Q: What does r²SCAN give for an In atom (bonded to 6 O; 2.92 Å from the defect) at interstitial H (charge +1; as a hydroxyl; nearest metals Ga at 2.5 Å, Zn at 2.5 Å, Zn at 2.7 Å, Ga at 2.7 Å and Ga at 2.8 Å) in glassy InGaZnO4 (remark: such values missed their lab check, which had only other elements; a learned potential made the glass; includes a lasting rearrangement of the glass)?
A: The ¹¹⁵In nuclear quadrupole coupling constant (C_Q) is 210 MHz and the EFG tensor asymmetry is 0.36.